Computed values

## tetragonal Mo2N(100) on top of cubic AlAs(110)
r²SCAN+rVV10 results
remark: this method failed a lab check: work of separation
work of separation: 1.72 J/m²

## rhombohedral CdCl2(0001) on top of rhombohedral MgCN2(01-12)
r²SCAN+rVV10 results
work of separation: 0.270 J/m²
shortest distance across: 3.07 Å
interface dipole: -0.377 eV

## cubic CaS(100) on top of monoclinic Ga2Se3(010), fit 2
r²SCAN+rVV10 results
work of separation: 0.407 J/m²
shortest distance across: 2.37 Å
interface dipole: -1.07 eV

## cubic Nb3Sn(111) on top of rhombohedral Bi2Te2S(0001)
r²SCAN+rVV10 results
remark: this method failed a lab check: work of separation
work of separation: 2.25 J/m²

## hexagonal MoS2(0001) on top of rhombohedral ZnGeO3(0001)
r²SCAN+rVV10 results
work of separation: 0.478 J/m²
shortest distance across: 2.69 Å
interface dipole: -0.489 eV

## tetragonal YSi2(103) on top of tetragonal NbP(103)
r²SCAN+rVV10 results
work of separation: 1.97 J/m²
shortest distance across: 2.30 Å
contact potential: -0.679 eV

## Pd3Pb2Te2 homobilayer
r²SCAN+rVV10 results
work of separation: 0.568 J/m²
shear stiffness: 30.6 GPa/nm
gap between the layers' outermost nuclei: 2.28 Å

## hexagonal Li3P(0001) on top of hexagonal YSF(0001)
r²SCAN+rVV10 results
work of separation: 1.04 J/m²
shortest distance across: 1.74 Å
interface dipole: -2.22 eV

## trigonal CuScS2(11-20) on top of hexagonal MoSe2(0001)
r²SCAN+rVV10 results
work of separation: 0.397 J/m²
shortest distance across: 3.15 Å
interface dipole: 0.185 eV

## monoclinic BiO2(100) on top of kesterite-type Cu2ZnSnS4(001), fit 3
r²SCAN+rVV10 results
work of separation: 1.24 J/m²
shortest distance across: 1.96 Å
interface dipole: -0.0637 eV

## P-6m2 WC(10-11) on Fm-3m Cu(111), fit 3
r²SCAN+rVV10 results
work of separation: 3.54 J/m²
shortest distance across: 2.15 Å
contact potential: -0.761 eV

## body-centered cubic Li(110) on top of hexagonal Ti2GaC(0001)
r²SCAN+rVV10 results
work of separation: 2.06 J/m²
shortest distance across: 2.77 Å
contact potential: -1.60 eV